First-principles data

- sulfur diffusion in bulk face-centered cubic copper: RPBE (remark: the same calculation in r2SCAN missed its lab check) activation energy of diffusion, E_a, with any defect formation energy included 1.28 eV